Simulation summary

| Formula | Functional | Oxygen coverage [ML] |
|---|---|---|
| O_ads on Ir(111) covered with one monolayer of Pt and then dosed with 1000 L of O2 at 450 K | kinetic Monte Carlo on the mean of r²SCAN and BEEF-vdW | 0.00 |
| O_ads on Ru(0001) covered with one monolayer of Pt and then dosed with 30 L of O2 at 400 K | kinetic Monte Carlo on BEEF-vdW (VASP) | 0.00 |
| O on the Rh(111) surface under -2% strain following a 100 L O2 exposure at 300 K | kinetic Monte Carlo on the mean of r²SCAN and BEEF-vdW | 0.45 |
| O/Ir(111) system after a total O2 exposure of 100 L at T = 300 K | kinetic Monte Carlo on r²SCAN (VASP) | 0.49 |
| oxygen on a monolayer of Rh on Ir(111), after 720 L of O2 at 600 K | kinetic Monte Carlo on r²SCAN (VASP, hop ceiling: 3) | 0.56 |
| O_ads on Pt(111) covered with one monolayer of Rh and then dosed with 3 L of O2 at 350 K | kinetic Monte Carlo on r²SCAN (VASP) | 0.09 |
| O/Ru(0001) system after a total O2 exposure of 1000 L at T = 250 K | kinetic Monte Carlo on PET-MAD (a learned potential) | 0.91 |
| O/Mo(110) system after a total O2 exposure of 10 L at T = 300 K | kinetic Monte Carlo on r²SCAN (VASP) | 0.25 |